{"compound": "Mg2Pt3Ge2", "space_group": "R3m", "method": "r²SCAN", "R(450 nm) [%]": 43, "R(550 nm) [%]": 55, "R(633 nm) [%]": 61, "R(650 nm) [%]": 62}
{"compound": "MgFe2Al9", "space_group": "P6/mmm", "method": "r²SCAN", "largest sphere-integrated spin magnetic moment [μ_B]": 1.04}
{"compound": "Ba5(BO3)3(CN)", "space_group": "C2221", "method": "r²SCAN", "bulk modulus B [GPa]": 66}
{"compound": "Na2DyHoS4", "space_group": "P2/m", "method": "r²SCAN", "energy spacing of the two uppermost valence bands [eV]": 0.00}
{"compound": "LaBiMn2O6", "space_group": "Pmc21", "method": "r²SCAN+U", "CBM effective mass [m₀]": 1.10}
{"compound": "MoCr2PtN", "space_group": "P4/mmm", "method": "r²SCAN", "remark": "metallic, and in good metals electrons carry most of the heat", "bulk-to-shear modulus ratio": 1.91, "longitudinal acoustic velocity [km s⁻¹]": 5.88, "transverse speed of sound [km s⁻¹]": 3.27, "average sound velocity [km s⁻¹]": 3.64, "Θ_D [K]": 465, "minimum lattice contribution to the thermal conductivity [W/(m·K)]": 1.3}
{"compound": "CoPtP", "space_group": "P4/nmm", "method": "r²SCAN", "⟨ε_2^inter⟩ (800–2500 nm)": 30}
{"compound": "Cs2NaInI6", "space_group": "Fm-3m", "method": "r²SCAN+rVV10", "average Cs Bader charge [e]": 0.86, "average Na Bader charge [e]": 0.86, "average In Bader charge [e]": 1.28, "average I Bader charge [e]": -0.64}